DFT results

crystal  space group  case  method  remark  ²⁷Al principal hyperfine constant Aii (smallest in magnitude) [MHz]  principal ²⁷Al hyperfine coupling of second-largest magnitude [MHz]  largest-magnitude principal value of the ²⁷Al hyperfine tensor [MHz]
wurtzite AlN  P63mc  Ga–vacancy defect pair (Ga(Al)–V(N)), charge -2, spin 1/2, about Cs symmetry, nucleus: Al with 3 N at 1.94 to 1.96 Å, 2.71 Å from the atom with the most spin, mean of 2 alike  HSE  the isotropic part lacks core polarization  311  325  377